First-principles data

Formula & Symmetry & Theory & Mean atomic volume of the MLFF-optimized structure [Å3/atom] & MLIP formation energy (MLIP-relaxed structures) [eV per atom] & Energy relative to competing phases from a machine-learning potential at its own optimized geometries [meV atom⁻¹] \\
\hline
ThB$_{3}$C$_{2}$ & Amm2 & the learned potential PET-MAD, at its own relaxed structure and not DFT's & 10.81 & -0.114 & 375 \\